Simulation summary

[optB88-vdW//r²SCAN+rVV10] Co (0001), bare, reaction Ru(tmm)(CO)3 → Ru(tmm)(CO)2* + CO* (Ru(tmm)(CO)3 = tricarbonyl(trimethylenemethane)ruthenium) at a full inhibitor layer of butylphosphonic acid (bound by BuPO3H2 → PC4H10O3* + ½ H2; 5.4 per nm²), less one molecule per cell,, A = 1.47 nm² per cell (remark: not checked against measurements; the inhibitors move aside, over an unknown barrier; the top may be a constrained point on the way into the layer): transition-state energy relative to the separated reactants = 4.26 eV, ΔETS, inhibited minus uninhibited surface, each at its best site = 6.49 eV
[transition-state theory on r²SCAN+rVV10] hydroxylated hexagonal La2O3(0001), with 10.0 OH per nm², reaction O-H* + Ru(EtCp)2 → O-Ru(EtCp)* + EtCpH (Ru(EtCp)2 = bis(ethylcyclopentadienyl)ruthenium) at a full inhibitor layer of butanethiol (bound by BuSH + OH* → C4H9S* + H2O; 5.8 per nm²), 1.20 nm² cell, gas at 10 Pa (remark: not checked against measurements; crowded by its periodic images; from a constrained structure, not a true saddle; the slab has a lower form; the surface has many forms, and lower ones may exist; with estimated vibrations): log10(A / s⁻¹) for the reaction from the adsorbed state at 250 °C = 12.8, log10 of the rate constant from the adsorbed state in s⁻¹ at 250 °C = -107.6
[optB88-vdW//r²SCAN+rVV10] amorphous WO3 with 4.1 OH per nm² (a model of tungsten's native oxide), reaction C5H13O2Si* + H* → C3H8 + C2H6O2Si* at a full inhibitor layer of trimethoxy(propyl)silane (bound by Si(nPr)(OMe)3 + H* → SiC5H13O2* + CH4O; 2.0 per nm²), 1.46 nm² cell (remark: r2SCAN+rVV10 missed its lab check on layers' densities and losses; one patch of a glass that a learned potential made): reaction energy ΔE, products in the adsorbed state = 1.56 eV
[transition-state theory on r²SCAN+rVV10] amorphous RuO2 film on Ru(0001) bearing 3.8 OH/nm² (model of the native oxide on Ru), reaction C5H7O2* + H* → Hacac at a full inhibitor layer of acetylacetone (enol) (bound by Hacac + OH* → C5H7O2* + H2O; 2.5 per nm²), A = 1.57 nm² per cell (remark: this method missed its lab check on layers' densities and losses; a higher saddle may lie on the way; a structure isn't fully relaxed; its electronic state is in doubt; one patch of a glass that a learned potential made; other bonds change too; the loss may only thin the layer): log10(net TOF / s⁻¹) at 150 °C, without competing reactions = -13.2, log10(net TOF / s⁻¹) at 250 °C, without competing reactions = -7.1, log10(net TOF / s⁻¹) at 350 °C, without competing reactions = -3.4, log10(net TOF / s⁻¹) at 450 °C, without competing reactions = -0.9